Computed values

- sodium barium niobium oxide NaBa2Nb4O12 (No. 123): r2SCAN bulk modulus 198 GPa
- La2 O9 Se3 (No. 2): HSE06 lattice thermal conductivity along the most conductive direction at room temperature from the Boltzmann transport equation with HSE06 1.20 W/m-K
- lithium tantalum osmium silicide LiTaOsSi (No. 216), temperature: 300: r2SCAN r2SCAN Boltzmann-transport lattice thermal conductivity κl along the best-conducting direction at room temperature 27.36 W/m-K, direction-averaged phonon thermal conductivity of the isotopically pure crystal at room temperature from the Boltzmann transport equation with r2SCAN 27.71 W/m-K, 4-phonon to total scattering rate ratio for heat-carrying modes (phonon BTE, r2SCAN, 300 K) 3.3 %, Λ50 at room temperature (phonon BTE, r2SCAN) 86.0 nm, lattice thermal conductivity κa at room temperature from r2SCAN BTE calculations 27.36 W/m-K, BTE-calculated b-direction phonon thermal conductivity κph at room temperature in r2SCAN 27.36 W/m-K
- TiNb2 intermetallic (No. 11), (211) face: r2SCAN+rVV10 surface energy per unit area 2.4 J/m^2